First-principles data

Calculations on the reaction NH3(g) → N(surface) + 3/2 H2(g) on initially bare Mo(211), after adsorbing 4.1 N per nm² (0.97 nm² cell) with RPBE//r²SCAN+rVV10 (remark: r2SCAN+rVV10 missed its lab check; a rebuilt layer, which a real surface needn't reach; r2SCAN+rVV10's magnetism here may be an artefact) yield a mean differential reaction energy over the range from zero to this coverage of -0.37 eV. With RPBE//r²SCAN+rVV10, we obtain for the reaction H2O(g) → O(surface) + H2(g) on clean Au(111) surface after uptake of 3.4 O atoms/nm² (0.87 nm² surface cell) (remark: r2SCAN+rVV10 missed its lab check; a rebuilt layer, which a real surface needn't reach) a mean differential reaction energy over the range from zero to this coverage of 2.62 eV. Calculations on the reaction 1/2 Cl2(g) → Cl(surface) on initially bare Si-Co-Si-trilayer-terminated CoSi₂(111) after adsorption of 16.4 Cl per nm² (1.10 nm² surface cell) with RPBE//r²SCAN+rVV10 (remark: not checked against measurements; a rebuilt layer, which a real surface needn't reach; r2SCAN+rVV10's magnetism here may be an artefact) yield a mean differential reaction energy over the range from zero to this coverage of -1.15 eV and a coverage-averaged reaction energy, 12.8 nm⁻² → this coverage of -0.34 eV. Calculations on the reaction 1/2 I2(g) → I(surface) on clean Ru(101̄0) surface after uptake of 4.4 I atoms/nm² (0.92 nm² surface cell) with rev-vdW-DF2//r²SCAN+rVV10 (remark: r2SCAN+rVV10 missed its lab check; r2SCAN+rVV10's magnetism here may be an artefact) yield a mean differential reaction energy over the range from zero to this coverage of -2.47 eV and a coverage-averaged reaction energy, 2.2 nm⁻² → this coverage of -2.49 eV. With rev-vdW-DF2//r²SCAN+rVV10, we obtain for the reaction HF(g) → F(surface) + 1/2 H2(g) on clean W(100) surface after uptake of 15.0 F atoms/nm² (0.80 nm² surface cell) (remark: r2SCAN+rVV10 missed its lab check; r2SCAN+rVV10's magnetism here may be an artefact) a mean differential reaction energy over the range from zero to this coverage of -1.47 eV. Calculations on the reaction N(g) → N(surface) on initially bare Rh(111), after adsorbing 1.3 N per nm² (0.75 nm² cell) with RPBE//r²SCAN+rVV10 (remark: r2SCAN+rVV10 missed its lab check; its electronic state is in doubt; r2SCAN+rVV10's magnetism here may be an artefact) yield a mean differential reaction energy over the range from zero to this coverage of -5.09 eV. Calculations on the reaction OH(surface) + 1/2 Cl2(g) → Cl(surface) + 1/2 O2(g) + 1/2 H2(g) on Cl-substituted OH/Si(111) (one OH atop each outermost Si, 2.6 OH per nm² replaced) (1.15 nm² surface cell) with HSE06//r²SCAN+rVV10 (remark: r2SCAN+rVV10 missed its lab check on metals) yield a mean differential reaction energy over the range from zero to this coverage of 1.48 eV. Calculations on the reaction O(surface) + H2S(g) → S(surface) + H2O(g) on initially bare tetragonal SrTiO3(001), SrO-ended, after replacing 5.0 O per nm² by S (1.21 nm² surface cell) with rev-vdW-DF2//r²SCAN+rVV10 (remark: not checked against measurements) yield a mean differential reaction energy over the range from zero to this coverage of -0.66 eV and a coverage-averaged reaction energy, 2.5 nm⁻² → this coverage of -0.32 eV. With (RPA+rSE)@PBEsol//r²SCAN+rVV10, we obtain for the reaction 1/2 H2(g) → H(surface) on GaN(101̄0) + 2.0 H/nm² (adsorbed on the bare surface) (0.99 nm² surface cell) (remark: not checked against measurements) a mean differential reaction energy over the range from zero to this coverage of -0.83 eV. With RPBE//r²SCAN+rVV10, we obtain for the reaction O(surface) + F2(g) → 2 F(surface) + 1/2 O2(g) on α-Al₂O₃(11̄02) (initially bare) after replacement of 1.6 O/nm² with 2 F per O (1.22 nm² surface cell) (remark: not checked against measurements; a rebuilt layer, which a real surface needn't reach) a mean differential reaction energy over the range from zero to this coverage of -4.88 eV. Calculations on the reaction N(surface) + 3 HF(g) → 3 F(surface) + NH3(g) on initially clean ZrN(100) with 9.5 nm⁻² of N replaced, each by 3 F (0.84 nm² surface cell) with RPBE//r²SCAN+rVV10 (remark: not checked against measurements; a rebuilt layer, which a real surface needn't reach; its electronic state is in doubt) yield a mean differential reaction energy over the range from zero to this coverage of -3.13 eV and a coverage-averaged reaction energy, 7.2 nm⁻² → this coverage of -3.36 eV. Calculations on the reaction S(g) → S(surface) on initially bare Ge(100), with buckled dimers (p(2×2)), after adsorbing 12.5 S per nm² (1.28 nm² cell) with r²SCAN+rVV10 (remark: this method missed its lab check on metals; a rebuilt layer, which a real surface needn't reach) yield a mean differential reaction energy over the range from zero to this coverage of -3.97 eV. Calculations on the reaction O(g) → O(surface) on diamond(100)-(2×1), with one H on each dimer atom, after adsorbing 7.9 O per nm² (1.01 nm² surface cell) with HSE06//r²SCAN+rVV10 (remark: r2SCAN+rVV10 missed its lab check on metals) yield a mean differential reaction energy over the range from zero to this coverage of -4.49 eV. Calculations on the reaction 1/2 F2(g) → F(surface) on initially bare 4H-SiC(11-20), after adsorbing 3.7 F per nm² (1.07 nm² cell) with rev-vdW-DF2//r²SCAN+rVV10 (remark: r2SCAN+rVV10 missed its lab check on metals) yield a mean differential reaction energy over the range from zero to this coverage of -4.39 eV and a coverage-averaged reaction energy, 1.9 nm⁻² → this coverage of -4.38 eV. Calculations on the reaction 1/2 Cl2(g) → Cl(surface) on GaAs(110) + 11.8 Cl/nm² (adsorbed on the bare surface) (1.35 nm² surface cell) with RPBE//r²SCAN+rVV10 (remark: r2SCAN+rVV10 missed its lab check on metals; a rebuilt layer, which a real surface needn't reach) yield a coverage-averaged reaction energy, 8.9 nm⁻² → this coverage of -0.87 eV. Calculations on the reaction H(g) → H(surface) on restructured clean β-Si₃N₄(0001) after a surface hydrogen uptake of 5.3 atoms nm⁻² (1.50 nm² surface cell) with r²SCAN+rVV10 (remark: not checked against measurements; a rebuilt layer, which a real surface needn't reach; its edge-sharing tetrahedra may be unusually reactive) yield a mean differential reaction energy over the range from zero to this coverage of -3.65 eV.